At the r²SCAN level, monoclinic Ba<sub>3</sub>SrCu<sub>2</sub>Si<sub>4</sub>O<sub>14</sub> [Cm, monoclinic] shows a B<sub>0</sub> of 94 GPa. At the rVV10 level, monoclinic InAlS<sub>3</sub> [C2/m, monoclinic] shows a B<sub>0</sub> of 32 GPa. At the PBEsol level, rhombohedral PdNi<sub>3</sub> [R-3m, rhombohedral] shows a B<sub>0</sub> of 218 GPa. At the LDA level, rhombohedral SnSbAs<sub>2</sub> [R3m, rhombohedral] shows a B<sub>0</sub> of 46 GPa. According to PBEsol, monoclinic Hf<sub>2</sub>Se<sub>3</sub> [C2/c, monoclinic] has a B<sub>0</sub> of 87 GPa. According to EAM (force field), tetragonal MoFe<sub>2</sub>Pt<sub>3</sub> [P4/mmm, tetragonal] has a B<sub>0</sub> of 202 GPa. At the PBEsol level, tetragonal Hf<sub>2</sub>CoNi<sub>3</sub>Si<sub>4</sub> [P-4m2, tetragonal] shows a B<sub>0</sub> of 190 GPa. According to MACE-MPA-0 (machine-learned potential), MnNiFe6Co6 [Amm2] has a B<sub>0</sub> of 184 GPa. According to PET-OMat-S (machine-learned potential), orthorhombic LaCuIn<sub>2</sub> [Cmcm, orthorhombic] has a B<sub>0</sub> of 61 GPa. According to MACE-MPA-0 (machine-learned potential), orthorhombic zinc metasilicate (ZnSiO<sub>3</sub>) [Pnma, orthorhombic] has a B<sub>0</sub> of 233 GPa. Experimentally, ZnSiO3 (ilmenite) has a bulk modulus of 216 GPa (K' assumed 4, static compression XRD). At the SevenNet-l3i5 (machine-learned potential) level, NaAcPb2S4 [I-4m2, No. 119] shows a B<sub>0</sub> of 48 GPa. At the SevenNet-l3i5 (machine-learned potential) level, tetragonal Mg<sub>6</sub>LaCu<sub>2</sub> [P4/mmm, tetragonal] shows a B<sub>0</sub> of 46 GPa.